At the LAK on r2SCAN geometries level, an In atom (neighbours O at 2.03, 2.03, 2.13, 2.14 and 2.63 Å; nearest metal In at 3.36 Å; 5.6 Å from the defect) at an O vacancy holding one H (charge 0; as H on metal; the missing O was bonded to 2 Ga and 1 Zn; nearest metals Ga at 1.8 Å, Ga at 1.8 Å, In at 3.0 Å, Zn at 3.1 Å and Zn at 4.0 Å) in underdense amorphous InGaZnO4 of density 5.24 g/cm³ (remark: a learned potential made the glass; this form is never the stable one in HSE06) shows a net s spin on the atom (in its PAW sphere) of 0.001 electrons, a net p spin on the atom (in its PAW sphere) of -0.001 electrons and a net d spin on the atom (in its PAW sphere) of 0.001 electrons. According to HSE06 on r2SCAN geometries, an In atom (neighbours O at 2.09, 2.11, 2.13, 2.21 and 2.32 Å; nearest metal In at 2.99 Å; 1.93 Å from the defect) at an O vacancy with one H 3.3 Å away (charge 0; as H on metal; the missing O was bonded to 2 In, 1 Ga and 1 Zn; the metals nearest to the vacant site are In at 1.9 Å, In at 2.0 Å, In at 2.6 Å, In at 2.8 Å and Ga at 3.4 Å) in amorphous mixed oxide of indium, gallium and zinc in the atomic proportions 2:3:1 (remark: a learned potential made the glass; this form is never the stable one in HSE06) has a net s spin on the atom (in its PAW sphere) of 0.031 electrons, a net p spin on the atom (in its PAW sphere) of 0.036 electrons and a net d spin on the atom (in its PAW sphere) of 0.011 electrons. According to r²SCAN, an O atom (neighbours Ga at 1.88 Å (which has 4 O), Ga at 1.89 Å (4 O), Ga at 2.09 Å (4 O); 2.35 Å from the defect) at an O vacancy with one H 2.5 Å away (charge 0; as H on metal; the missing O was bonded to 3 Ga; the metals nearest to the vacant site are Ga at 1.8 Å, Ga at 1.8 Å, Ga at 2.5 Å, Ga at 3.1 Å and Ga at 3.4 Å) in amorphous Ga2O3 (remark: a learned potential made the glass; this form is never the stable one in HSE06) has a net s spin on the atom (in its PAW sphere) of 0.009 electrons and a net p spin on the atom (in its PAW sphere) of 0.049 electrons. At the HSE06 on r2SCAN geometries level, an O atom (neighbours Ga at 1.83 Å (which has 3 O), Ga at 1.88 Å (5 O), Zn at 2.01 Å (4 O); 2.88 Å from the defect) at an O vacancy holding one H (charge 0; as H on metal; the missing O was bonded to 3 Ga; nearest metals Ga at 1.7 Å, Ga at 1.9 Å, Ga at 2.3 Å, Zn at 3.4 Å and Zn at 3.7 Å) in amorphous gallium zinc oxide with an atomic Ga:Zn ratio of 1:2 (remark: a learned potential made the glass; it may ionize in a larger cell; this form is never the stable one in HSE06) shows a net s spin on the atom (in its PAW sphere) of 0.011 electrons and a net p spin on the atom (in its PAW sphere) of 0.035 electrons. At the LAK on r2SCAN geometries level, a Zn atom (neighbours O at 1.88, 1.93 and 1.94 Å; nearest metal Ga at 2.84 Å; 2.52 Å from the defect) at an O vacancy (charge +1; the missing O was bonded to 2 Ga and 1 Zn; nearest metals Ga at 1.9 Å, Zn at 2.5 Å, Zn at 2.9 Å, Ga at 3.2 Å and Ga at 3.5 Å) in amorphous Ga-Zn oxide (Ga:Zn = 2:1) (remark: a learned potential made the glass; this form is never the stable one in HSE06) shows a net s spin on the atom (in its PAW sphere) of 0.004 electrons, a net p spin on the atom (in its PAW sphere) of 0.006 electrons and a net d spin on the atom (in its PAW sphere) of 0.011 electrons. At the LAK on r2SCAN geometries level, an In atom (neighbours O at 2.18, 2.19, 2.20, 2.25 and 2.28 Å; H at 2.06 Å; nearest metal Zn at 2.90 Å; 2.06 Å from the defect) at an O vacancy holding one H (charge 0; as H on metal; the missing O was bonded to 2 In and 2 Zn; nearest metals Zn at 1.9 Å, In at 2.0 Å, In at 2.0 Å, Zn at 2.3 Å and Zn at 3.1 Å) in amorphous mixed oxide of indium, gallium and zinc in the atomic proportions 5:1:6 (remark: a learned potential made the glass; it may ionize in a larger cell; this form is never the stable one in HSE06) shows a net s spin on the atom (in its PAW sphere) of 0.006 electrons, a net p spin on the atom (in its PAW sphere) of 0.008 electrons and a net d spin on the atom (in its PAW sphere) of 0.003 electrons. According to LAK on r2SCAN geometries, an O atom (neighbours Ga at 1.87 Å (which has 3 O), Zn at 1.88 Å (3 O), Zn at 2.10 Å (4 O), Zn at 2.23 Å (4 O); 4.03 Å from the defect) at an O vacancy holding one H (charge 0; as H on metal; the missing O was bonded to 2 Ga and 2 Zn; nearest metals Zn at 2.0 Å, Zn at 2.1 Å, Ga at 2.1 Å, Ga at 2.3 Å and Zn at 3.1 Å) in amorphous mixed oxide of indium, gallium and zinc in the atomic proportions 1:3:6 (remark: a learned potential made the glass; this form is never the stable one in HSE06) has a net s spin on the atom (in its PAW sphere) of 0.005 electrons and a net p spin on the atom (in its PAW sphere) of 0.068 electrons.